DFT results

When orthorhombic iodine pentafluoride (IF5) (Cmc21) is calculated with DD-PBE0, the calculated direct gap Eg,dir is 9.440 eV.

We ran optB86b-vdW on monoclinic ordered SnSe1.25S0.75 (Pm) and found that its calculated Eg is 0.6 eV.

When monoclinic Au2GeSe3 (Cm) is calculated with DFT (PBEsol), the N(E) within ~0.4 eV of EF is 0.344 states/eV per atom.

When Hf3Zr2N4 (C2/m) is calculated with DFT (r2SCAN), the N(E) within ~0.2 eV of EF is 0.343 states/eV per atom.

When orthorhombic nickel trialuminide (NiAl3) (Pmmm) (+0.8% biaxial strain in the (001) plane) is calculated with DFT (r2SCAN), the first-shell Ni bond distance (max.) is 2.805 Å and the relative change in the (001) interplanar spacing is -1.028 %.

When orthorhombic ordered Mg0.2Cd0.8S0.8Se0.2 (Imm2) is calculated with DFT (PBEsol), the polycrystalline shear modulus in the Voigt-Reuss-Hill approximation is 16.94 GPa, the Hill-averaged Young's modulus is 46.37 GPa, the isotropic Poisson ratio (VRH) is 0.369, the longitudinal wave velocity of the polycrystalline aggregate is 4.240 km s⁻¹ and the aggregate shear-wave velocity VS is 1.934 km s⁻¹.

We ran hybrid DFT (HSE06) on tetragonal SnPtS4 (P-4m2) (+3% uniaxial strain along [001]) and found that its volume is 22 Å³/atom.

When W2CrS4Se2 (P3m1) is calculated with TASK, the me* is 1.48 m0.